evGW0@r2SCAN gives Hf2PtS2Se4 [Cm] (-1% uniaxial strain along [001]) a calculated electronic band gap of 1.8 eV.

HSEsol predicts that Br6K2Pb [I4/m, #87] has an effective mass of electrons of 0.48 m_e.

DFT-HSE06 predicts that Nb5C4N [R-3m] has a cell volume per atom of 11 Å³ per atom.

r2SCAN+rVV10 predicts that BiI6KMg [P312, #149] has a formation energy of -1.3 eV atom⁻¹.